Simulation summary

With DFT (PBEsol), we obtain for the (10-10) facet of delafossite CuRhO₂ (R-3m) (5.4 Å film) a WF of 5.1 eV.